First-principles data

Calculations on YCo<sub>2</sub>B<sub>2</sub>C [I4/mmm] with r²SCAN yield a volume of 11 Å^3/atom.
With r²SCAN, we obtain for Mg<sub>2</sub>RhPt [Fm-3m] a volume of 15 Å^3/atom.
With r²SCAN+rVV10, we obtain for Pb<sub>5</sub>I<sub>2</sub>F<sub>8</sub> [R3m] a volume of 20 Å^3/atom.
With r²SCAN+rVV10, we obtain for TlNdS<sub>2</sub> [Fd-3m] a volume of 27 Å^3/atom.